DFT results

compound & case & theory & remark & effective coordination number of Sr & mean bond length of Sr [Å] & effective coordination number of O & mean bond length of O [Å] \\
\hline
t-phase Hf$_{0.5}$Zr$_{0.5}$O$_2$ (space group P42/nmc) with 6.25 cation% Sr and 12.5 cation% Nb & stress-free, one quasi-random Hf13Zr13Nb4Sr2O64 cell & r²SCAN+rVV10 & the tetragonal cell is distorted, and is tetragonal only on average & 7.8 & 2.440 & 3.0 & 2.107 \\